First-principles data

With r2SCAN meta-GGA, we obtain for hexagonal La-Pd-Sn compound La6PdSn2 in P-62m, #189 a resistivity times mean free path along worst axis of 63.2 ×10⁻¹⁶ Ω m².

With r2SCAN+rVV10, we obtain for monoclinic lanthanum iridium telluride La4IrTe3 in P2/c, #13 a mean Bader basin volume (La) of 24.0 Å³, a mean Bader basin volume (Ir) of 36.7 Å³ and a mean Bader basin volume (Te) of 43.4 Å³.

Calculations on rhombohedral La8SiBi3Te4 in R-3m, #166 with r2SCAN+rVV10 yield an elastic constant (C11) of 97.6 GPa, an elastic constant (C12) of 30.2 GPa, an elastic constant (C13) of 43.8 GPa, an elastic constant (C33) of 79.7 GPa, an elastic constant (C44) of 47.8 GPa and an elastic constant (C14) of -20.6 GPa.

Calculations on rhombohedral Sc-Ni-Zn-Ga compound Sc4NiZnGa2 in R-3m, #166 with r2SCAN meta-GGA (remark: metallic, and in good metals electrons carry most of the heat) yield a bulk over shear modulus of 1.85, a longitudinal sound speed of 5.56 km/s, a transverse sound speed of 3.11 km/s, a mean sound speed of 3.46 km/s, a Debye temperature of 395 K and a minimum lattice thermal conductivity of 0.96 W/(m K).

Calculations on tetragonal La-Pt-In compound La2Pt2In in P4/mbm, #127 with r2SCAN meta-GGA yield a width of hyperbolic range of 0.00 eV and a mean interband ε2 from 800 to 2500 nm of 37.

Calculations on monoclinic K3Cr(CO3)(PO4) in P21/m, #11 with r2SCAN+U yield an effective density of valence states at 300 K of 6.6e+20 per cm³, a distance to the next valence band of its spin of 0.00 eV and a distance to the valence top of the other spin of 2.54 eV.

Calculations on rhombohedral CdGaSbTe in R3m, #160 with GW (G₀W₀@r2SCAN) yield a theoretical least direct gap of 0.73 eV, a quasiparticle weight at valence top of 0.74, a quasiparticle weight at conduction bottom of 0.75, a theoretical band gap with spin-orbit coupling of 0.49 eV and a theoretical least direct gap with spin-orbit coupling of 0.49 eV.

Calculations on monoclinic Mg-Nb-Pd compound MgNbPd4 in C2/m, #12 with r2SCAN meta-GGA yield a volume of 16 Å³ per atom.

Calculations on orthorhombic cesium barium chromium fluoride CsBaCrF6 in Imma, #74 with r2SCAN+U yield a volume of 19 Å³ per atom.

With r2SCAN+rVV10, we obtain for Rb2TcCl4F2 in C2/m a hole mass (along a) of 3.0 m_e and a hole mass (along b) of 7.7 m_e.

With r2SCAN meta-GGA, we obtain for orthorhombic Ni-Ru-Ga compound NiRu2Ga3 in Cmmm, #65 an electrons per atom (filled shells, Ni 3d) of 8.9, a band centre from the Fermi level (filled shells, Ni 3d) of -1.83 eV, an electrons per atom (filled shells, Ru 4d) of 7.5, a band centre from the Fermi level (filled shells, Ru 4d) of -2.37 eV, an electrons per atom (filled shells, Ga 4s) of 1.0 and a band centre from the Fermi level (filled shells, Ga 4s) of -7.69 eV.

With r2SCAN+rVV10, we obtain for orthorhombic Cs-K-Al-Bi compound Cs2KAlBi2 in Ibam, #72 a volume of 42 Å³ per atom.

With r2SCAN+rVV10 shifted to the HSE06 gap, we obtain for monoclinic rubidium yttrium uranium telluride Rb3Y2UTe6 in C2/m, #12 a theoretical onset above band gap of 0.06 eV, an onset of direct absorption at 10 per μm of 3.54 eV, a direct absorption at 589 nm of 2.8 per μm and an efficiency of an ideal solar cell 0.5 μm thick by direct absorption of 27.4 %.

Calculations on Ba2Pd4AlSn in P-3m1 with r2SCAN meta-GGA yield a reflectance (450 nm) of 45 %, a reflectance (550 nm) of 43 %, a reflectance (633 nm) of 48 % and a reflectance (650 nm) of 51 %.

Calculations on orthorhombic nickel platinum oxide NiPtO4 in Cmmm, #65 with r2SCAN+U yield a field gradient Vzz (Ni) of 0.24 ×10²¹ V/m², a field gradient's asymmetry (Ni) of 0.41, a quadrupole coupling size (Ni) of 0.931 MHz and a highest NQR line (Ni) of 0.478 MHz.

Calculations on Pt2TaGa in P4/mmm with r2SCAN meta-GGA yield a states at the Fermi level of 0.74 per eV per atom.

With r2SCAN meta-GGA, we obtain for hexagonal K3TbSi2O7 in P63/mcm, #193 a hole mass (in the ab plane) of 1.6 m_e and a hole mass (along c) of 11 m_e.

With r2SCAN+rVV10, we obtain for orthorhombic bismuth hafnium sulfide Bi2HfS5 in Cmcm, #63 a formation energy of -0.8 eV per atom.

Calculations on monoclinic Cu2As2Se5 in C2/m, #12 with r2SCAN+rVV10 yield a reflectance (450 nm) of 29 %, a reflectance (550 nm) of 32 %, a reflectance (633 nm) of 36 % and a reflectance (650 nm) of 35 %.

With r2SCAN meta-GGA, we obtain for hexagonal cobalt boride Co7B3 in P63mc, #186 a mean Bader charge (Co) of 0.17 e and a mean Bader charge (B) of -0.40 e.

Calculations on monoclinic SiTe2 in P21/c, #14 with r2SCAN+rVV10 yield a gap slope with pressure of -273 meV/GPa, a theoretical gap slope with log volume of 3.95 eV, a theoretical least direct gap slope with log volume of 2.03 eV and a hydrostatic bulk modulus of 14.5 GPa.

Calculations on hexagonal ZrTiAsP in P63mc, #186 with r2SCAN meta-GGA yield a mean Bader charge (Zr) of 1.67 e, a mean Bader charge (Ti) of 1.49 e, a mean Bader charge (As) of -1.39 e and a mean Bader charge (P) of -1.77 e.

Calculations on 2H-GaS with r2SCAN+rVV10 yield a quadrupole coupling size (S) of 9.60 MHz and a highest NQR line (S) of 4.80 MHz.

Calculations on GeIBr in P3m1 with r2SCAN+rVV10 yield an electron density of states mass of 0.45 m_e, an effective density of conduction states at 300 K of 7.6e+18 per cm³, a distance to the next conduction band of 0.67 eV, a hole mass of 1.3 m_e, a hole density of states mass of 6.5 m_e and an effective density of valence states at 300 K of 4.1e+20 per cm³.